Cs2Al2As2O7 (Imm2) by DFT-r2SCAN (remark: signs depend on the cell's orientation) -> SHG tensor component d31 1.32 pm/V, SHG tensor component d32 -1.10 pm/V, SHG tensor component d33 0.47 pm/V
ordered MoSe0.5S1.5 (P3m1) by DFT-r2SCAN (remark: signs depend on the cell's orientation) -> SHG tensor component d33 23.4 pm/V, SHG tensor component d22 -6.16 pm/V, SHG tensor component d31 3.16 pm/V
Wadsley–Roth Nb12WO33 by DFT-r2SCAN (remark: signs depend on the cell's orientation) -> SHG tensor component d22 6.67 pm/V, SHG tensor component d23 1.48 pm/V, SHG tensor component d16 0.43 pm/V, SHG tensor component d14 -0.17 pm/V
Sm3GaO6 (Cmc2_1) by DFT-r2SCAN (remark: signs depend on the cell's orientation) -> SHG tensor component d33 -2.20 pm/V, SHG tensor component d31 1.39 pm/V, SHG tensor component d32 1.07 pm/V
BaSnGe3O9 (P-6c2) by DFT-r2SCAN (remark: signs depend on the cell's orientation) -> SHG tensor component d22 0.28 pm/V
TiTa(PO4)3 (R3c) by DFT-r2SCAN (remark: signs depend on the cell's orientation) -> SHG tensor component d22 -0.71 pm/V, SHG tensor component d31 -0.68 pm/V, SHG tensor component d33 0.58 pm/V
SrBiO2(NO3) (Cm) by DFT-r2SCAN (remark: signs depend on the cell's orientation) -> SHG tensor component d11 -3.85 pm/V, SHG tensor component d32 2.43 pm/V, SHG tensor component d12 -2.38 pm/V, SHG tensor component d33 0.56 pm/V, SHG tensor component d31 0.32 pm/V, SHG tensor component d13 0.25 pm/V
Al5C3N (P6_3mc) by DFT-r2SCAN (remark: signs depend on the cell's orientation) -> SHG tensor component d31 4.73 pm/V, SHG tensor component d33 -2.48 pm/V
MgTe (R3m) by DFT-r2SCAN (remark: signs depend on the cell's orientation) -> SHG tensor component d33 10.3 pm/V, SHG tensor component d31 -5.26 pm/V, SHG tensor component d22 2.86 pm/V
beta-NaAlO2 by DFT-r2SCAN (remark: signs depend on the cell's orientation) -> SHG tensor component d33 -0.54 pm/V, SHG tensor component d31 0.21 pm/V, SHG tensor component d32 0.17 pm/V
ordered Mg0.25Zn0.75Se (P-43m) by DFT-r2SCAN (remark: signs depend on the cell's orientation) -> SHG tensor component d14 15.7 pm/V
GeNF (Cmc21) by DFT-r2SCAN (remark: signs depend on the cell's orientation) -> SHG tensor component d31 -4.48 pm/V, SHG tensor component d33 -3.76 pm/V, SHG tensor component d32 0.33 pm/V
MgGaAlTe2Se2 (P1) by DFT-r2SCAN (remark: signs depend on the cell's orientation) -> SHG tensor component d31 3.31 pm/V, SHG tensor component d11 2.83 pm/V, SHG tensor component d16 -1.83 pm/V, SHG tensor component d13 -1.26 pm/V
ordered Cd0.75Zn0.25Te (P-43m) by DFT-r2SCAN (remark: signs depend on the cell's orientation) -> SHG tensor component d14 64.6 pm/V
AlTa3(PO4)6 (R3) by DFT-r2SCAN (remark: signs depend on the cell's orientation) -> SHG tensor component d33 -1.18 pm/V, SHG tensor component d11 -0.76 pm/V, SHG tensor component d22 0.66 pm/V, SHG tensor component d31 0.50 pm/V
Ba2BiInSe5 (Cmc2_1) by DFT-r2SCAN (remark: signs depend on the cell's orientation) -> SHG tensor component d31 -15.1 pm/V, SHG tensor component d32 8.12 pm/V, SHG tensor component d33 0.72 pm/V
half-Heusler HfRhSb (F-43m) by DFT-r2SCAN (remark: signs depend on the cell's orientation) -> SHG tensor component d14 -82.4 pm/V
MnAlSi (I4mm) by DFT-r2SCAN (remark: signs depend on the cell's orientation) -> SHG tensor component d33 76.6 pm/V, SHG tensor component d31 -7.09 pm/V
beta-Ag2CdI4 (I-42m) by DFT-r2SCAN (remark: signs depend on the cell's orientation) -> SHG tensor component d14 -9.71 pm/V
Bi14WO24 (P1) by DFT-r2SCAN (remark: signs depend on the cell's orientation) -> SHG tensor component d22 -0.39 pm/V, SHG tensor component d11 0.30 pm/V, SHG tensor component d14 -0.08 pm/V, SHG tensor component d23 -0.03 pm/V
Hg2SnSiP4 (I-4) by DFT-r2SCAN (remark: signs depend on the cell's orientation) -> SHG tensor component d14 196 pm/V, SHG tensor component d31 -42.0 pm/V
ZnIn2Te2S2 (P1) by DFT-r2SCAN (remark: signs depend on the cell's orientation) -> SHG tensor component d14 49.2 pm/V, SHG tensor component d23 -15.7 pm/V, SHG tensor component d33 -14.4 pm/V, SHG tensor component d16 8.09 pm/V, SHG tensor component d12 7.40 pm/V, SHG tensor component d32 -6.59 pm/V
ordered Hf0.75Zr0.25O2 (P1) by DFT-r2SCAN (remark: signs depend on the cell's orientation) -> SHG tensor component d22 -7.52 pm/V, SHG tensor component d23 4.65 pm/V, SHG tensor component d16 2.74 pm/V, SHG tensor component d31 -0.29 pm/V, SHG tensor component d11 0.22 pm/V, SHG tensor component d14 0.17 pm/V
AgMgVO4 (I-4) by DFT-r2SCAN (remark: signs depend on the cell's orientation) -> SHG tensor component d31 5.85 pm/V, SHG tensor component d14 -4.12 pm/V
β-ZnP2O6 by DFT-r2SCAN (remark: signs depend on the cell's orientation) -> SHG tensor component d13 0.38 pm/V, SHG tensor component d11 -0.34 pm/V, SHG tensor component d32 0.09 pm/V, SHG tensor component d33 0.07 pm/V, SHG tensor component d31 -0.03 pm/V, SHG tensor component d12 0.00 pm/V
YAlSe3 (Pm) by DFT-r2SCAN (remark: signs depend on the cell's orientation) -> SHG tensor component d33 6.87 pm/V, SHG tensor component d32 3.54 pm/V, SHG tensor component d31 -3.17 pm/V, SHG tensor component d13 -2.58 pm/V, SHG tensor component d11 0.79 pm/V, SHG tensor component d12 0.20 pm/V
ordered Sn0.25Ge0.75Se (Pm) by DFT-r2SCAN (remark: signs depend on the cell's orientation) -> SHG tensor component d12 69.1 pm/V, SHG tensor component d11 44.2 pm/V, SHG tensor component d33 -19.7 pm/V, SHG tensor component d31 -17.0 pm/V, SHG tensor component d32 -1.71 pm/V, SHG tensor component d13 1.56 pm/V
Ba3Sc2TeO9 (P63mc) by DFT-r2SCAN (remark: signs depend on the cell's orientation) -> SHG tensor component d31 -0.63 pm/V, SHG tensor component d33 -0.35 pm/V
Al2GeTe4 (I-4) by DFT-r2SCAN (remark: signs depend on the cell's orientation) -> SHG tensor component d31 18.1 pm/V, SHG tensor component d14 -3.37 pm/V
Mg2Si5N8 (Cc) by DFT-r2SCAN (remark: signs depend on the cell's orientation) -> SHG tensor component d13 1.00 pm/V, SHG tensor component d33 -0.91 pm/V, SHG tensor component d11 -0.37 pm/V, SHG tensor component d31 0.35 pm/V, SHG tensor component d32 0.30 pm/V, SHG tensor component d12 -0.24 pm/V
ZnIn2Te3Se (P1) by DFT-r2SCAN (remark: signs depend on the cell's orientation) -> SHG tensor component d14 -81.5 pm/V, SHG tensor component d31 13.3 pm/V, SHG tensor component d12 -10.7 pm/V, SHG tensor component d32 9.10 pm/V, SHG tensor component d11 7.19 pm/V, SHG tensor component d23 -6.62 pm/V
In3Ta3O6(BO3)2 (P-62m) by DFT-r2SCAN (remark: signs depend on the cell's orientation) -> SHG tensor component d11 1.03 pm/V